First-principles data

At the TM level, MgY3O (space group Pm-3m) shows a formation energy of -1.29 eV/atom.

At the r²SCAN level, Pb2Zn2Se3Te (space group Pm) shows a formation energy of -0.62 eV/atom.

At the r²SCAN level, MoRhAg (space group Imm2) shows a formation energy of 0.21 eV/atom.

According to WC, Ag3Si2 (space group R-3m) has a formation energy of 0.18 eV/atom.

At the vdW-DF3-opt1 level, ordered Zr0.75Hf0.25Zn (space group P4/mmm) shows a formation energy of -0.29 eV/atom.

At the HSE06 level, Heusler Ni2ZnGe (remark: doubtful: it includes the strain energy of another functional's geometry) shows a formation energy of -0.28 eV/atom.

According to PET-OMat-S (machine-learned potential), BeHg3Te2S2 (space group Cmm2) has a formation energy of -0.23 eV/atom.

At the SCAN level, NbCo3S4 (space group P-43m) (remark: not the ground state; doubtful: it includes the strain energy of another functional's geometry) shows a formation energy of -0.59 eV/atom.

At the optB88-vdW level, Zr2W3N5 (space group P-6m2) (remark: doubtful: it includes the strain energy of another functional's geometry) shows a formation energy of -0.91 eV/atom.

According to OFR2, Ta2TiWC3 (space group R3m) (remark: doubtful: it includes the strain energy of another functional's geometry) has a formation energy of -0.60 eV/atom.

According to RPA@r²SCAN, strontium dioxide (space group Immm) has a formation energy of -2.15 eV/atom. In the lab, SrO2 (I4/mmm) shows a formation enthalpy of -641.42 kJ/mol (298 K).

At the HSE06 level, PdAlF6 (space group C2/m) (remark: doubtful: it includes the strain energy of another functional's geometry) shows a formation energy of -2.33 eV/atom.

According to HSE06, In5GaP4Sb2 (space group C222) has a formation energy of -0.26 eV/atom.

At the r²SCAN level, ZrCuIn (space group P6_3/mmc) shows a formation energy of -0.29 eV/atom.

According to LDA, ordered GaAs0.5Sb0.5 (space group R-3m) has a formation energy of -0.01 eV/atom.

At the LDA level, GaAl2InAs2PSb (space group Pm) shows a formation energy of -0.29 eV/atom.